compound  space group  method  valence-band spin splitting [meV]  k-linear spin-splitting coefficient of the valence band [eV Å]  magnitude of the conduction-band spin splitting [meV]  linear spin-splitting coefficient of the conduction band [eV Å]
trigonal Ca2I3Br  P-3m1  r2SCAN with spin–orbit coupling  0.00  0.00  0.00  0.00